When platinum on the gallium site in monoclinic IGZO (InGaZnO4) (space group P2/m, monoclinic) (no cation disorder, net spin moment per supercell 1 μB in charge state 0 and 0 μB in charge state -1) is calculated with DFT (r2SCAN) (remark: such values missed their lab check), the luminescence band width at 0 K for capture of a hole by the defect with charge -1 is 0.43 eV.